Compound & Functional & Height of Mn above the clean surface's top atoms [Å] & Displacement of Mn from the lattice site [Å] & Distance from Mn to the nearest Mo [Å] & Bader charge of Mn [e] & Change in the slab's magnetic moment [μB] & Largest displacement of a host atom [Å] \\
\hline
Mn in place of one Mo atom in the top plane of the Mo(111) surface & rev-vdW-DF2 & -0.03 & 0.03 & 2.43 & 0.04 & 2.5 & 0.03 \\